Calculated properties

## third intermediate in the aqueous cleavage of the Si-Ge bond of Si(GeH3)(OH)2-GeH3 (a cluster model of SiGe) by HF with HCl, 3 further explicit waters, etchant at 1 mol/L, its parts already together, associative path; at this point: with the bond broken and a new group on the center
B3LYP-D4/C-PCM results
distance between the central Si and the leaving Ge: 4.208 Å
new-bond length d(Si–F): 1.622 Å
angle between the newly formed bond and the leaving-group bond: 79 degrees

## amorphous In-Zn-O with In:Zn = 1:3, O atom (bonded to 1 In and 2 Zn; 1.56 Å from the defect) at interstitial H (charge +1; as a hydroxyl; nearest metals Zn at 2.3 Å, Zn at 2.4 Å, In at 2.6 Å, In at 2.8 Å and In at 2.9 Å)
LAK on r2SCAN geometries results
remark: such values missed their lab check; a learned potential made the glass
¹⁷O C_Q: -2.96 MHz

## polar orthorhombic (Pca21) Hf0.5Zr0.5O2 with Ge on 3.12% of the cation sites and Ce on 3.12% of the cation sites, stress-free, one quasi-random Hf15Zr15GeCeO64 cell, lowest unconstrained path found for polarization reversal in 32 formula units
r2SCAN+rVV10 results
cell volume per cation at the saddle point: 33.79 Å³
calculated band gap E_g (at the transition state): 2.52 eV

## the aqueous cleavage of the Si-O bond of Si(SiH3)3-OH (a cluster model of silicon) by OH⁻, 3 further explicit waters, etchant at 1 mol/L, associative path
ωB97M-V/C-PCM//B3LYP-D4 results
remark: this method missed its lab check
overall free-energy barrier ΔG‡ (25 °C, largest climb from the reactants or any earlier minimum): 53.9 kJ mol⁻¹
log₁₀(k_TST/s⁻¹) per bond (25 °C, [etchant] = 1 M): 3.4

## ScAl7N8 (Cm), Pd on Sc's site, an ordered alloy, in the growth that favours it most, with chemical potentials relative to the elements of -0.13 eV for Pd and -3.33 eV for Sc
r2SCAN with HSE06 band edges results
remark: the host itself is unstable; the chemical potentials are unsure; not checked against measurements
defect formation energy at the valence band maximum (q = +2): 1.51 eV
defect formation energy at the valence band maximum (q = +1): 2.34 eV
defect formation energy at the valence band maximum (q = 0): 3.98 eV
defect formation energy at the valence band maximum (q = -1): 6.99 eV
defect formation energy at the valence band maximum (q = -2): 10.80 eV
defect formation enthalpy with the Fermi energy at midgap: 3.98 eV

## bare TiN(100), reaction SiCl3* → SiCl2* + Cl* (further dissociation; following Si2Cl6 → SiCl3* + SiCl3*; the grafted Si is bonded to no atom of the surface; SiCl3 = trichlorosilyl), 1.16 nm² cell
rev-vdW-DF2//r2SCAN+rVV10 results
remark: not checked against measurements; its electronic state is in doubt
forward reaction barrier, E_a,fwd: 0.68 eV
reverse barrier: 0.60 eV

## zinc-blende ZnSe (F-43m), Ge on Se's site, with the pure elements as reservoirs
HSE06 results
remark: not checked against measurements
defect formation energy at the valence band maximum (q = +4): 2.43 eV

## H-terminated diamond(111), with one H on each top C atom, ordered monolayer of the alkene C8H8 (C-H* + R-CH=CH2 → C-CH2CH2R*, R = phenyl), 4.56 molecules per nm², 2 per cell
optB88-vdW on rev-vdW-DF2 geometries results
remark: not checked against measurements
grafting energy per molecule from the vapour onto the ungrafted surface (favourable when negative): -0.78 eV

## ZrO2(-111) (monoclinic, clean surface), ordered monolayer of the carboxylic acid C13H23F3O2 (R-COOH → RCOO* + H*, R = 12,12,12-trifluorododecyl, H* on a surface anion), 2.25 molecules per nm², 1 per cell
rev-vdW-DF2 results
remark: this kind of calculation missed its lab check; such tilts were far too large
chain tilt angle from the surface normal: 66 degrees

## amorphous In-Zn oxide (In:Zn = 1:5), Zn atom (neighbours O at 1.90, 1.92, 1.95 and 2.33 Å; nearest metal Zn at 2.81 Å; 2.64 Å from the defect) at an O vacancy (charge +2; the missing O was bonded to 2 In and 2 Zn; nearest metals In at 2.4 Å, In at 2.5 Å, Zn at 2.6 Å, Zn at 2.6 Å and Zn at 3.4 Å)
LAK on r2SCAN geometries results
remark: such values missed their lab check; a learned potential made the glass
QCC C_Q for Zn-67: 39.0 MHz
quadrupole asymmetry parameter η: 0.52

## amorphous In-Ga-O with In:Ga = 3:1, O atom (bonded to 4 In; 2.60 Å from the defect) at interstitial H (charge -1; as H on metal; nearest metals In at 1.9 Å, In at 1.9 Å, In at 2.4 Å, In at 3.1 Å and In at 3.2 Å)
r2SCAN results
remark: such values missed their lab check; a learned potential made the glass; usually not the lowest form at this charge
¹⁷O C_Q: -2.44 MHz
quadrupole asymmetry parameter η: 0.37

## amorphous Ga-Zn-O with Ga:Zn = 1:1, Ga atom (neighbours O at 1.83, 1.88 and 1.90 Å; H at 1.56 Å; nearest metal Zn at 3.03 Å; 1.56 Å from the defect) at interstitial H (charge -1; as H on metal; nearest metals Ga at 1.6 Å, Zn at 2.1 Å, Ga at 2.9 Å, Zn at 3.0 Å and Zn at 3.3 Å)
HSE06 ΔSCF on r2SCAN geometries results
remark: not checked against measurements; a learned potential made the glass; usually not the lowest form at this charge; without the cell's charged background, about 0.2 eV higher per unit of positive charge
Ga 2p core-level shift (CLS) from the mean Ga binding energy in the pristine film: -0.33 eV

## the reaction Cu(P(CH3)3)(Cp)* → Cu(Cp)* + P(CH3)3* on Al/Cu-terminated θ-CuAl2(101)
r2SCAN+rVV10//rev-vdW-DF2 results
remark: the same calculation in rev-vdW-DF2 missed its lab check; a bond is so stretched that an adsorbate may be little more than its pieces
reaction barrier measured from the adsorbed reactant: 0.66 eV

## thermal ALD of NiAl on Al-terminated NiAl(100) from Ni(iPr-dad)2, then AlH(CH3)2, doses: 10 Pa for 2 s then 100 Pa for 10 s, with 5 s purges, iPr-dad: 1,4-diisopropyl-1,4-diazabutadiene
a mean-field microkinetic model on rev-vdW-DF2 (worse than guessing on published processes) results
remark: this model missed its lab check; the model has no sink for the precursor's carbon, so any that stays limits growth; the cycles deposit an excess of the co-reactant's metal, with solid C favoured; the co-reactant alone keeps depositing its own metal
net number of Al atoms deposited per unit area per cycle at 200 °C: 54000 atoms/nm²
net number of Ni atoms deposited per unit area per cycle at 200 °C: 0.00 atoms/nm²

## AlN(10-10) with all top-layer Al and N atoms singly terminated by NH2 and H, respectively, etch step *Al + *NH2 + HCl(g) → *Al-Cl + NH3(g) (HCl turning NH2 into NH3; once the site has reacted with 1 HCl), 0.93 nm² cell
rev-vdW-DF2//r2SCAN+rVV10 results
remark: not checked against measurements
E_ads = E(surface + reactant) − E(surface) − E(reactant): -0.31 eV

## S at the Ru(0001)/Si-terminated 3C-SiC(111) coincidence interface, substituting on the most compressed Ru site, one solute atom per 0.76 nm², matched at 4:3 surface cells, rotated by 30°, SiC strained by 1.4% and 1.4%
r2SCAN results
remark: not checked against measurements; an idealized interface, with no sites tried inside the SiC
segregation energy relative to a substitutional site in bulk Ru (negative = favorable segregation): -0.22 eV

## surface reaction SiHCl3* → SiHCl2* + Cl* over IrSi(011), Si-terminated, axes b < a < c, with a preadsorbed Si density of 7.6 per nm², 1.57 nm² cell
harmonic transition-state theory on optB88-vdW//rev-vdW-DF2 results
remark: the same calculation in rev-vdW-DF2 missed its lab check on clean surfaces' barriers; the surface itself rearranges; a pose with a barely broken bond is lower; an adsorbed state may be short-lived; the saddle is mainly another motion than the bond's breaking
log10(k_rev/s⁻¹) at 300 °C, per site at unit coverages: 0.1

## reaction CH3OH* + Cl* → CH3O* + HCl* on Mo(321) precovered with 7.2 Cl per nm², 1.11 nm² cell
rev-vdW-DF2 results
remark: not checked against measurements
reaction energy with each species adsorbed separately: 0.84 eV

## the aqueous cleavage of the Ge-O bond of Ge(GeH3)3-OGeH3 (a cluster model of germanium's native oxide) by F⁻, 3 further explicit waters, etchant at 1 mol/L, associative path
ωB97M-V/C-PCM//B3LYP-D4 results
remark: this method missed its lab check; rough, as its top isn't a saddle
overall free-energy barrier ΔG‡ (25 °C, largest climb from the reactants or any earlier minimum): 84.1 kJ mol⁻¹
log₁₀(k_TST/s⁻¹) per bond (25 °C, [etchant] = 1 M): -1.9

## an extra Sn atom in hydrogenated amorphous carbon (a-C:H) with 36% H, charge 0, mean over cells' lowest sites
DD-PBE0 on r2SCAN geometries results
remark: not checked against measurements; the glass is a bond-switching model
solution energy relative to a free tin atom: -1.47 eV

## hexagonal La2O3 (P-3m1), N-Hf pair (N(O)–Hf(La)), charge 0, at a 4-fold site of O, C3v symmetry, atom: the defect's N, with 1 Hf, 3 La and 3 O as neighbours
r2SCAN results
single-atom spring constant k_max along the stiffest direction with all other atoms clamped: 24.4 eV/Å²
intermediate principal value of the onsite force-constant tensor Φ_ii (all other atoms clamped): 12.1 eV/Å²
self-force constant along the softest principal axis with the rest of the lattice frozen: 12.1 eV/Å²

## amorphous Ga-Zn-O with Ga:Zn = 1:2, O atom (bonded to 4 Zn; 3.07 Å from the defect) at an O vacancy holding two H (charge 0; as two H on metals; the missing O was bonded to 4 Zn; nearest metals Zn at 1.6 Å, Zn at 1.8 Å, Zn at 2.3 Å, Zn at 2.6 Å and Zn at 3.4 Å)
r2SCAN results
remark: such values missed their lab check; a learned potential made the glass; the sign means little, as η is near 1
¹⁷O C_Q: -1.66 MHz
quadrupole asymmetry parameter η: 0.92

## incoming Si atom adsorbed on Rh(211) with 3.7 Si per nm² already on the surface, 1.07 nm² cell
rev-vdW-DF2 results
shortest Si–Rh bond length between adsorbate and surface: 2.44 Å
shortest bond from adsorbate Si to surface Si: 2.73 Å

## the reaction O2* → 2 O* on Ir(111) precovered with 7.8 Cl per nm², 1.03 nm² cell
harmonic transition-state theory on optB88-vdW//rev-vdW-DF2 results
remark: the same calculation in rev-vdW-DF2 missed its lab check on clean surfaces' barriers; the layer rearranges into a higher form than its reference, and a lower one may exist; the search may have missed a lower arrangement of the layer; any barrier to entering the layer is left out
log10 of the probability of reaction per impinging gas molecule at 300 °C, provided the layer does not block it: 0.0